## ordered Li₃Ba₀.₅Ca₁.₅PN₄ in P3̄m1
DFT-r2SCAN results
average volume per atom: 12 Å^3/atom

## Sm2Ru2Sn in C2/c
DFT-r2SCAN results
average volume per atom: 22 Å^3/atom

## Cu₃Si in Pmmn
DFT-r2SCAN results
average volume per atom: 12 Å^3/atom

## Li₂CsSb in Pmmn
r2SCAN+rVV10 results
average volume per atom: 31 Å^3/atom

## NaMgSF in Pnma
DFT-r2SCAN results
average volume per atom: 17 Å^3/atom

## PtRh₂Cs₂Ge₃ in Cmcm
DFT-PBEsol results
average volume per atom: 25 Å^3/atom

## MgLi₅NaTe₄ in P2₁/m
optB86b-vdW results
average volume per atom: 25 Å^3/atom

## W₂Cs₂O₇ in P2₁2₁2
r2SCAN+U+rVV10 results
average volume per atom: 17 Å^3/atom